First-principles data

Within DFT-r2SCAN, Be on Ga's site next to a vacancy of As in CuAu-I ordered InGaAs2 (space group P-4m2) (In and Ga in alternate (001) planes (the real alloy is mostly random), charge 0, Cs symmetry, local vibrational mode: the 2nd highest of 3) is found to have a share of the mode's kinetic energy (on the defect's Be) of 0.93, a share of the mode's kinetic energy (on an As 2.24 Å from the defect's Be, the higher in share of 2 such) of 0.03, a share of the mode's kinetic energy (on an As 2.24 Å from the defect's Be, the lower in share of 2 such) of 0.03 and an angle of the motion from the c axis (for the defect's Be) of 90 degrees.
Within r2SCAN + T-matrix and Boltzmann transport, a P_i center in cubic boron arsenide (q = +1, without phonon-carrier scattering) (remark: this method missed its lab check on dopants that give free carriers; rough, as it's largely extrapolated to long waves) is found to have a lattice thermal conductivity at 300 K (1e21 defects/cm³) of 18.8 W/(m K).
Within rev-vdW-DF2, the band of the Si-O stretch of OH bonded to Si (mixed with the bend of OH bonded to Si; motion of the slab's own bonds; the higher in wavenumber of 2 such; 2 modes per cell) at the reacting site after the step O-H* + Si(nPr)(OMe)3 → O-Si(OMe)3* + C3H8 on amorphous SiO2 with 4.1 OH per nm² (1.5 nm² cell) (remark: such values missed their lab check in r2SCAN+rVV10; one small patch, and a learned potential made the glass; the product may have lower forms) is found to have a harmonic wavenumber (intensity-weighted mean) of 974 cm-1.
Within ωB97M-V/SMD//B3LYP-D4, the Si-Si oxidation step for Si in HCl/H2O2/H2O solution (cluster model: SiHF2-SiH3) (microsolvated by 3 additional waters, 1 M etchant with its components preassociated, oxidation via a stepwise route) (remark: this method missed its lab check) is found to have a Gibbs energy of the reactant complex relative to the separated reactants (25 °C) of 19.9 kJ/mol, a Gibbs energy of the intermediate relative to the separated reactants (adduct, 25 °C) of 48.1 kJ/mol, a Gibbs energy of the second transition state relative to the separated reactants (2 Si-O bonds form, Si-Si breaks, O-O breaks and H transfer, 25 °C) of 77.0 kJ/mol and a Gibbs energy of the product complex relative to the separated reactants (25 °C) of -540.1 kJ/mol.
The reaction P-O + HBr → P-Br + H-O of one molecule with one P-O bond in borophosphosilicate glass with three B and two P to 14 Si (modelled as Si28B6P4O75) (at one 1.58 Å bond picked as typical, with the attacked P bonded to 4 O, and the leaving O to 1 B and 1 P at an angle of 140° to the bond) was studied in r2SCAN+rVV10 (remark: the glass is a bond-switching model; other bonds change too), where its zero-point correction to the reaction energy (from the free gas and the empty glass) equals 0.15 eV.
An N atom (in C5H16NSi, which has no bond to the surface; bonded to H, 2 C and Si) of reacted SiMe3(NMe2) (turned into C5H16NSi (with H from the slab, with no bond to the surface)) on GaAs(100)-(2×2), ending in As dimers with one H each (surface coverage 0.78 nm⁻²) was studied in PBEsol ΔSCF on r2SCAN+rVV10 geometries (remark: not checked against measurements; other products may be lower), where its core-level N 1s binding-energy shift (relative to N bonded to 2 C and Si in gaseous SiMe3(NMe2)) equals 2.21 eV.
The etch step SF6(g) → 4 F (each on 1 Si) + SF2 (on 1 C) (SF6 breaking its S-F bond) on unpassivated 4H-SiC(11-20) (1.07 nm² supercell) was studied in RPBE//r2SCAN+rVV10 (remark: not checked against measurements), where its adsorption energy before reaction (negative if bound) equals 0.20 eV.
Within HSE06 on r2SCAN+rVV10 geometries, the polar Pca2₁ phase of Hf0.5Zr0.5O2 with 6.25 cat.% Mg and 12.5 cat.% Ta (stress-free boundary conditions, one quasirandom Hf13Zr13Ta4Mg2O64 simulation cell, whole-cell polarization switching that swaps polar and spacer layers) (remark: another path to the same state is lower) is found to have a theoretical band gap (at the transition state) of 5.42 eV.
Within RPBE//rev-vdW-DF2, Al(CH3)3 on the (110) surface of molybdenum precovered with 10.7 oxygen atoms per nm² (supercell area of 1.12 nm²) (remark: the same calculation in rev-vdW-DF2 missed its lab check on clean surfaces; an adsorbed state may be short-lived; it may split as it lands; the layer has a lower arrangement that the search missed) is found to have an adsorption energy (negative if bound) of -0.22 eV.
The reaction Si-H + H2S → Si-SH + H2 of one molecule with one Si-H bond in hydrogenated a-Si containing 10 atomic percent hydrogen (represented by H12Si108) (one bond, 1.5 Å, low-TS site, attacked Si: 1 H, 3 Si, leaving H: 1 Si) was studied in PBE0-D3(BJ) on r2SCAN+rVV10 geometries (remark: a learned potential made the glass), where its theoretical gap of the cell at Γ (before the molecule comes) equals 2.23 eV, its theoretical gap of the cell at Γ (with the molecule beside it, before it reacts) equals 2.17 eV and its theoretical gap of the cell at Γ (in the product) equals 2.21 eV.
Within DFT-r2SCAN, a Si vacancy near the interface of Al2O3 on Si(001) (3.0 Å into the Si from interface 2, the lower (001) face of Si against Al2O3, at a site bonded to 4 Si) (remark: one site in one model; shallow levels aren't counted; includes a wider rearrangement of the stack; a broken-symmetry spin state) is found to have a stable charge with the Fermi level at the VBM of Si of 0.00 e and a stable charge with the Fermi level at the CBM of Si of -2 e.
Within DFT-r2SCAN, Ge migration by the interstitial mechanism in NbN (space group P-6m2) is found to have a Bader charge of Ge (in the lowest state) of -0.38 e, a magnetic moment of Ge (in the lowest state) of 0 μB, a relaxation volume (in the lowest state) of 23.0 Å³, a shortest Ge-N distance (in the lowest state) of 1.87 Å and a shortest Ge-Nb distance (in the lowest state) of 2.40 Å.
Within DFT-r2SCAN, an extra Rb atom in porous organosilicate glass (SiCOH) with two methyl groups to three Si (charge +1, mean over cells) (remark: the glass is a bond-switching model) is found to have a Bader charge of Rb (at the transition state of migration) of 0.93 e, a net spin moment (at the transition state of migration) of 0.0 μB, a distance from Rb to its nearest atom (at the transition state of migration) of 2.82 Å and a strain energy of the glass (at the transition state of migration) of 0.33 eV.
gaseous BaF2 (name: barium difluoride) was studied in G0W0@ωB97X-D3(BJ)//ωB97X-D3(BJ), where its binding energy of occupied level 1 (counted from the highest, with levels of like energy grouped) equals 11.4 eV.
Within r2SCAN on r2SCAN+rVV10 geometries, intact adsorbed Si2Cl6 on bare Al(111) (coverage 0.91 per nm²) (remark: partly dissociated, with a bond stretched by over 18%; at best metastable, as a reacted form is lower) is found to have a work function with the adsorbate of 4.87 eV.
a bilayer of GaSe-type Ga2SSe (S-Ga-Ga-Se from the bottom) in AbbA CbbC stacking (stacking listed bottom to top, anions in uppercase) was studied in rev-vdW-DF2 (remark: not checked against measurements; sensitive to the choice of valence shells), where its energy relative to AbbA BaaB stacking equals -1.80 meV per unit cell and its interlayer spacing between the facing atomic planes equals 3.144 Å.